Calculated properties

[LDA+U] O1-nickel dioxide, substitutional indium impurity at the nickel site (In_Ni), 1 out of 9: total spin magnetic moment of the cell = 1.001 μ_B, maximum site-projected spin moment = 0.158 μ_B
[optPBE-vdW] Al4ScN5 [I-4m2], neutral aluminum self-interstitial (Al_i), 50-atom supercell: total spin magnetic moment of the cell = 1.001 μ_B, maximum site-projected spin moment = 0.343 μ_B
[PBEsol] NaZnSO4F [C2/c], P substituting for O (site 2 of 2), 1 in 16: total spin magnetic moment of the cell = 1 μ_B, maximum site-projected spin moment = 0.396 μ_B
[WC] PbCo2F6 [P-31m], neutral Co interstitial, 27-atom cell: total spin magnetic moment of the cell = 19 μ_B, maximum site-projected spin moment = 2.635 μ_B
[rev-vdW-DF2] gallium(II) sulfide [R-3m], substitutional lithium impurity at the sulfur site (Li_S), 1 out of 14 (remark: doubtful: the moment doesn't fit the electron count, so bands are partly filled on this k-mesh): total spin magnetic moment of the cell = 0.777 μ_B, maximum site-projected spin moment = 0.071 μ_B
[r2SCAN] Ga2S2Te [I41md], Ta substituting for Ga, 1 in 16: total spin magnetic moment of the cell = 2 μ_B, maximum site-projected spin moment = 1.001 μ_B
[MS-PBEl] Ga4SrBaO8 [P-31m], neutral vacancy on the gallium sublattice (V_Ga), 42-atom supercell: total spin magnetic moment of the cell = 3.001 μ_B, maximum site-projected spin moment = 0.531 μ_B
[r2SCAN] triclinic CaGe2O5, substitutional arsenic impurity at the germanium site (As_Ge) (site 3 of 3), 1 out of 8: total spin magnetic moment of the cell = 1 μ_B, maximum site-projected spin moment = 0.264 μ_B
[PBEsol] VLi2F6 [P42/mnm], substitutional zinc impurity at the lithium site (Zn_Li), 1 out of 8: total spin magnetic moment of the cell = 5 μ_B, maximum site-projected spin moment = 1.069 μ_B
[PBEsol] CuLi4Cl5 [R3m], substitutional palladium impurity at the lithium site (Pd_Li) (site 3 of 4), 1 out of 16: total spin magnetic moment of the cell = 1 μ_B, maximum site-projected spin moment = 0.434 μ_B
[PBEsol] K5H4F [Immm], substitutional oxygen impurity at the fluorine site (O_F), 1 out of 5: total spin magnetic moment of the cell = 0.994 μ_B, maximum site-projected spin moment = 0.603 μ_B
[PBEsol] MgCa2O3 [P-3m1], substitutional arsenic impurity at the oxygen site (As_O) (next to 3 Ca and 3 Mg), 1 out of 12: total spin magnetic moment of the cell = 1 μ_B, maximum site-projected spin moment = 0.346 μ_B
[PBEsol] L10 PtCo, substitutional antimony impurity at the cobalt site (Sb_Co), 1 out of 16 (remark: doubtful): total spin magnetic moment of the cell = 32.87 μ_B
[HSE06] orthorhombic bismuth chromite, substitutional antimony impurity at the bismuth site (Sb_Bi), 1 out of 8 (remark: not the ground state): total spin magnetic moment of the cell = 24 μ_B, maximum site-projected spin moment = 2.597 μ_B
[r²SCAN+rVV10] Ba3Sc2Bi4 [C2/m], neutral Sc-on-Bi antisite (3-fold site), 27-atom cell: total spin magnetic moment of the cell = 4 μ_B, maximum site-projected spin moment = 0.932 μ_B
[r2SCAN] TlMnSbI6 [P312], neutral I vacancy, 27-atom cell (remark: doubtful: the moment doesn't fit the electron count, so bands are partly filled on this k-mesh): total spin magnetic moment of the cell = 15 μ_B, maximum site-projected spin moment = 4.637 μ_B